Compound; System; Functional; Remark; Energy difference ΔE with respect to the equivalent polar-film capacitor [meV per formula unit]; Energy relative to the polar capacitor attributable to the two interfaces plus the field [J m⁻²]
zero-bias (short-circuit) capacitor with Ni(001) contacts on both faces of a P42/nmc ZrO2(100) layer; film of 8 cation layers held to the polar phase's cell, pseudocubic indexing, 4-fold axis in-plane and aligned with the polar phase's long axis, face-centred cubic Ni in-plane strained to the film, abrupt, single domain; RPBE on r²SCAN+rVV10 geometries; not checked against measurements; 60; 0.17
Pt(110)/m-Hf0.5Zr0.5O2(001) (P21/c)/Pt(110) capacitor under short-circuit boundary conditions; 8 cation planes thick, ordered alloy, clamped to the polar phase's lattice, twofold axis a along the polar phase's long axis, fcc Pt strained to fit the film, abrupt single-domain model; r²SCAN+rVV10; "not checked against measurements; the electrode is strained by up to 5.7%; an electrode reconstructed; an electrode reconstructed in the reference capacitor"; -22; 0.12
a shorted capacitor of monoclinic (P21/c) Hf0.5Zr0.5O2 (001) between O-ended IrO2(100) electrodes; 8 cation planes thick, ordered alloy, clamped to the polar phase's lattice, twofold axis a along the polar phase's long axis, rutile IrO2 strained to fit the film, abrupt single-domain model; LDA on r²SCAN+rVV10 geometries; "not checked against measurements; the reference film became distorted at an interface"; 14; 0.54